Zn3La2 [No. 164]
functional: vdW-DF-cx
ΔH_f: -0.16 eV per atom

RuMoVTa [No. 216]
functional: PET-OMat-S (machine-learned potential)
bulk modulus: 229 GPa

L12 FeNi3 [No. 221], uniaxial [110] strain of -3%
functional: PBEsol+DMFT
maximum long-time d-shell magnetic moment in the paramagnetic phase: 2.529 Bohr magnetons
highest instantaneous on-site magnetic moment of the d electrons: 2.747 Bohr magnetons

ordered MgTe0.25Se0.75 [No. 221]
functional: DD-PBE0
computed bandgap: 1.99 eV

Hg2LiBSe4 [No. 82], biaxial ε_∥ = -1.5%, (001) plane
functional: PBEsol
E_strained − E_unstrained: 2.171 meV atom⁻¹
⟨σ_∥⟩ (tension positive): -1.051 GPa

YInAl2N4 [I-4], +4.5% biaxial strain in the (001) plane
functional: B3PW91
mean atomic volume: 13.2 A^3/atom

PtRbO6I [No. 149]
functional: PET-OMat-S (machine-learned potential)
mean atomic volume: 17.2 A^3/atom

CdCaC4N4S4 [No. 5]
functional: HSE06
computed bandgap: 3.94 eV

Ta3Si [I4/mmm], on the lattice of Zr3Si
functional: WC
computed bandgap: 0.00 eV
experimental value: unstrained Ta3Si (A15, Pm-3n): band gap = 0 eV (a metal, no gap)

PtRhTi [No. 194]
functional: OFR2
ΔH_f: -0.81 eV per atom

La2Br4ICl [Amm2], at 2 GPa
functional: PBEsol
ε_s: 9.8

InGa5As6 [R3]
functional: PET-MAD-S 1.6 (machine-learned potential)
frequency of the lowest Γ-point optical mode (negative values denote imaginary frequencies): 58.76 cm⁻¹

In5GaSe3S3 [P3m1], +0.75% biaxial strain in the (0001) plane
functional: PET-OMAD-S+D3(BJ) (machine-learned potential)
E_strained − E_unstrained: 0.826 meV atom⁻¹
⟨σ_∥⟩ (tension positive): 0.686 GPa

Ga2CuNiCo [No. 156]
functional: PET-OMat-S (machine-learned potential)
VRH shear modulus G: 50.48 GPa
Hill-averaged Young's modulus: 134.1 GPa
C11: 208.6 GPa
C12: 106.3 GPa
C13: 73.67 GPa
C33: 247.3 GPa

gray As [R-3m], -3% uniaxial strain along [11-20]
functional: rVV10
remark: without LO-TO splitting
highest-frequency Γ mode without LO–TO splitting: 256 cm⁻¹
experimental value: unstrained As (R-3m): highest zone-centre phonon = 257 cm⁻¹ (A1g mode, crystalline As, Raman spectroscopy)

ordered Mg0.6Cd0.4Se [No. 119]
functional: r²SCAN
computed direct band gap: 2.068 eV